1. titanium tin oxide (TiSn2O6) in P-31m: PBEsol softest optical mode frequency at q = 0 (negative if unstable) 77.33 1/cm, average high-frequency dielectric constant 5.965, polarization-averaged long-wavelength refractive index 2.442, birefringence n_∥ − n_⊥ relative to the optic axis 0.001